PBEsol ΔSCF on r2SCAN+rVV10 geometries gives a surface Ni atom (bonded to 4 Si, and to Br of the adsorbate; 0.2 Å above the adsorbate-free surface's top heavy atom) beside intact adsorbed SiBr4 on clean NiSi(010) slab (Miller indices referred to the Pnma cell with b shortest) (adsorbate coverage of 0.89 per nm²) (remark: its lab check passed, but had no case like this; the thin slab distorts; the surface is metastable, as it has a lower form; at best metastable, as a reacted form is lower) a XPS chemical shift of Ni 2p3/2 from the substrate component of -0.79 eV.